{"formula": "Si(100)-(2×1), with one H on each dimer atom, then modified (H replaced by I: 1.7 per nm²)", "case": "recoil ejection of I from the surface, kick along the outward normal to the I atom, which has 1 I-Si bond to the surface and is outermost, 1.18 nm² cell at 0 K", "xc": "r2SCAN", "remark": "Bader's method divides the host's own bonds unreliably", "avg. Bader charge (bonded Si neighbors, pre-kick) [e]": 0.34}